DFT results

Compound, Space group, System, Theory, Remark, Result
Hf2Al3YN4, Cm, -, rVV10, -, transverse sound velocity v_t of the polycrystalline aggregate 2.994 km s⁻¹; Debye temperature (elastic) 418.0 K
PdV2, P4/nmm, under 6 GPa pressure, HSE06, -, density of states within about 0.2 eV of the Fermi energy 0.597 states/eV per atom
ScCsTe2, Ama2, -, PBEsol, -, average electron effective mass 1.83 mₑ
CdHg3Te2Se2, C2, -, LDA, doubtful: it includes the strain energy of another functional's geometry, formation energy from the elements -0.2 eV/atom
CuNiSr2Sb2, P-6m2, -, PBEsol, -, density of states within about 0.2 eV of the Fermi energy 0.550 states/eV per atom; modulus of rigidity (Hill average) 32.32 GPa; polycrystalline Young's modulus (Hill) 81.92 GPa; elastic modulus C11 124.3 GPa; elastic modulus C12 58.24 GPa; elastic modulus C13 29.74 GPa
In3PAsSb, C2221, -, HSE06, -, computed E_gap 0.5 eV
Ni4ZnCuAl2, Cmmm, -, vdW-DF-cx, -, density of states within about 0.2 eV of the Fermi energy 0.354 states/eV per atom
GaMnInF6, P312, +3% isotropic strain within the (0001) plane, PET-OMat-S (machine-learned potential), without LO-TO splitting, highest phonon wavenumber at q = 0 (without LO–TO splitting) 459 cm-1
Mo2Ta, Fd-3m, -, HSE06, -, computed E_gap 0.0 eV
Sr2Ge, Fm-3m, -, r²SCAN, -, formation energy from the elements -0.6 eV/atom
zinc-blende MgO, -, -, PET-MAD-S 1.6 (machine-learned potential), -, ΔE relative to P63/mmc 87.68 meV atom⁻¹
CsGaPH, P3m1, -, PBEsol, without LO-TO splitting, highest phonon wavenumber at q = 0 (without LO–TO splitting) 1634 cm-1
Al2InN3, P-3m1, uniaxial strain ε = +3% along [1-100], r²SCAN, -, cell parameter a 3.062 Å; cell parameter along the c axis 7.437 Å; mass density 5.919 g cm⁻³; average distance from each atom to its closest neighbor 2.083 Å; minimum first-shell distance around N 2.043 Å; first-shell N bond distance (max.) 2.297 Å
Bi2AuAgCaBa, C2/m, -, HSE12s, -, computed E_gap 0.0 eV
CdAg2SiTe4, I-42m, -, HSE06, -, computed E_gap 1.1 eV
ZnCu2SiS4, Pmn21, "uniaxial [001] strain of +2.25%, laterally clamped", PBEsol, doubtful, direction-averaged optical dielectric constant 7.729; directionally averaged long-wavelength refractive index 2.780